crystal	space group	theory	computed energy band gap [eV]
PbHgO2	R-3m	DFT-HSE06	2.00
BaCa2Br6	P-31m	evGW0	7.78
Co3MnSe8	R-3	DFT-r2SCAN	0.00
Sr2PtH4	I4/mmm	evGW0	1.78